DFT results

Formula; Space group; Case; Functional; Remark; Surface formation energy [J m⁻²]
half-Heusler TiRhSb(331); F-43m; -; DFT-r2SCAN; may be polar; 1.85
CaSc4O6(001); Cmcm; -; DFT-r2SCAN; -; 1.21
Y5V2O12; P-1; (1-11) surface; r2SCAN+U; -; 1.03
Li2AgF5(11-2); C2/m; -; DFT-r2SCAN; perhaps lowered by a distortion; 0.13
TiTa5C3(10-1); C2/m; -; DFT-r2SCAN; -; 2.88
Fe6Si2B(11-21); P-62m; -; DFT-r2SCAN; -; 2.21
HfO2(001); P42/nmc; -; r2SCAN+rVV10; -; 1.73
V8MoCr2; C2/m; (201) surface; DFT-r2SCAN; -; 2.74
Cs2SiS3(11-1); C2/m; -; DFT-r2SCAN; -; 0.15
Ir3Si2(11-23); P-6m2; -; DFT-r2SCAN; perhaps lowered by a distortion; 0.88
ThFeCo4(10-10); P-6m2; -; DFT-r2SCAN; -; 1.83
Mg2Ga; P-62c; (30-34) surface; DFT-r2SCAN; perhaps lowered by a distortion; 0.77
Th2TcAl3; P63/mmc; (11-22) surface; DFT-r2SCAN; -; 1.51
chalcopyrite ZnSiAs2(101); -; -; DFT-r2SCAN; -; 0.85
Ca2PtSi2; Immm; (011) surface; DFT-r2SCAN; -; 0.86
Zn4MnTe4Se; I-4; (310) surface; DFT-r2SCAN; -; 0.44